DFT results

K2SeCl4 (space group I4/mmm) / HSE06 (remark: without LO-TO splitting) / highest optical phonon frequency at Γ: 270 1/cm
Au₂S₄SiZn (space group Pmn2₁), -1.2% biaxial strain in the (001) plane / HSE06 (remark: without LO-TO splitting) / highest optical phonon frequency at Γ: 526 1/cm
Cu₂GaInSSe₃ (space group P1) / PBEsol (remark: without LO-TO splitting) / highest optical phonon frequency at Γ: 315 1/cm
AuCsTe₂Zn (space group Cmme) / PBEsol (remark: without LO-TO splitting) / highest optical phonon frequency at Γ: 194 1/cm